Computed values

According to r²SCAN on HSE06 geometries, palladium on the hafnium site in monoclinic hafnium oxide (space group P21/c) (charge -1, spin 1/2, about C1 symmetry, nucleus: Pd with 6 O at 1.97 to 2.24 Å, part of the defect and with the most spin) (remark: transition-metal guests' couplings missed their lab check; the orbital term is left out, and may be large) has an axial ¹⁰⁵Pd hyperfine coupling b (A∥ = a + 2b) of -34.6 MHz.